Computed values

wurtzite aluminum nitride, silicon–carbon complex (Si_Al–C_N), charge +1, spin 1/2, about Cs symmetry, nucleus: Al with 3 N at 1.86 to 1.87 Å and 1 C at 2.11 Å, 2.11 Å from the atom with the most spin / r2SCAN on HSE06 geometries / ²⁷Al quadrupolar coupling constant 13.0 MHz / site spin magnetisation (Voronoi-cell integration) 0.071 electrons